First-principles data

## monoclinic HfO2, interstitial boron, net spin 0 μB at charge +3 and 1 μB at charge +2, in a metastable form at charge +2
DFT-r2SCAN results
remark: one charge is never the lowest (negative U); such values missed their lab check
relaxation energy (charge +3, from the geometry of charge +2): 1.02 eV
Huang Rhys factor (charge +3, from the geometry of charge +2): 29
effective phonon energy (charge +3, along the +3/+2 configuration coordinate): 28 meV
effective phonon energy (charge +2, along the +3/+2 configuration coordinate): 23 meV